At the PET-OMat-S (machine-learned potential) level, a neutral aluminum monovacancy (V$_{\mathrm{Al}}$) in Al$_{3}$FeSn$_{2}$Y$_{3}$ [P-62m] (27-atom cell, μ$_{i}$ = μ$_{i}$(pure element)) shows an E$_{f}$ of 2.04 eV.
According to r2SCAN, a neutral vanadium monovacancy (v$_{\mathrm{V}}$) (site 2 of 6) in C$_{4}$SiV$_{16}$ [C2/m] (42-atom cell, μ$_{i}$ = μ$_{i}$(pure element)) has an E$_{f}$ of 4.45 eV.
According to HSE06, a neutral O vacancy (site 3 of 6) in ZrTiGe4O12 [C2] (36-atom cell, from the pure elements) has an E$_{f}$ of 3.93 eV.
According to r2SCAN, a neutral hafnium monovacancy (V$_{\mathrm{Hf}}$) in ordered Hf$_{0.25}$Zr$_{0.75}$Co [Pmmm] (32-atom cell, μ$_{i}$ = μ$_{i}$(pure element)) has an E$_{f}$ of 1.14 eV.
At the r2SCAN level, the neutral calcium self-interstitial (Ca$_{\mathrm{i}}$) in Ca$_{3}$IrSn$_{3}$ [P-1] (28-atom cell, μ$_{i}$ = μ$_{i}$(pure element)) shows an E$_{f}$ of 1.20 eV.
At the PET-MAD-S 1.6 (machine-learned potential) level, a neutral rhodium monovacancy (V$_{\mathrm{Rh}}$) in In$_{2}$IrRh [P4/mmm] (32-atom cell, μ$_{i}$ = μ$_{i}$(pure element)) shows an E$_{f}$ of 0.62 eV.
According to vdW-DF-C09, the neutral boron interstitial (B$_{\mathrm{i}}$) in Au$_{14}$InZn [P4/mmm] (32-atom cell, μ$_{i}$ = μ$_{i}$(pure element)) (remark: doubtful: it includes the strain energy of another functional's geometry) has an E$_{f}$ of 1.61 eV.
According to r2SCAN, a neutral oxygen monovacancy (V$_{\mathrm{O}}$) (4-fold site) in Ge$_{2}$K$_{2}$O$_{7}$Pb$_{2}$ [P-3] (26-atom cell, μ$_{i}$ = μ$_{i}$(pure element)) has an E$_{f}$ of 3.58 eV.
At the PBEsol level, a neutral silver monovacancy (V$_{\mathrm{Ag}}$) in AgAu$_{4}$Pt [Cmmm] (36-atom cell, μ$_{i}$ = μ$_{i}$(pure element)) shows an E$_{f}$ of 1.06 eV.
At the r2SCAN+SOC level, a neutral titanium monovacancy (V$_{\mathrm{Ti}}$) in Ga$_{4}$Nb$_{2}$Ti [I4/mmm] (28-atom cell, μ$_{i}$ = μ$_{i}$(pure element)) shows an E$_{f}$ of 2.32 eV.
At the HSE06 level, a neutral tin monovacancy (V$_{\mathrm{Sn}}$) (site 2 of 2) in ordered Sn$_{1.5}$Si$_{1.5}$N$_{4}$ [C2] (28-atom cell, μ$_{i}$ = μ$_{i}$(pure element)) shows an E$_{f}$ of 7.81 eV.
According to r2SCAN+SOC, a neutral hafnium monovacancy (V$_{\mathrm{Hf}}$) (8-fold site) in Hf$_{3}$InRh$_{4}$ [R-3m] (32-atom cell, μ$_{i}$ = μ$_{i}$(pure element)) (remark: doubtful: it includes the strain energy of another functional's geometry) has an E$_{f}$ of 2.75 eV.